Within r2SCAN+rVV10, the band of the antisymmetric Hf-O stretch of O bonded to two Hf (mixed with the bend of OH bonded to two Hf; one mode per cell) at the reacting site after the step O-H* + HfCl4 → O-HfCl3* + HCl on amorphous HfO2 with 6.7 OH per nm² (1.2 nm² cell) (remark: not checked against measurements; one small patch, and a learned potential made the glass; the product may have lower forms) is found to have a per-cell infrared absorption intensity for light polarized normal to the surface of 47 km/mol.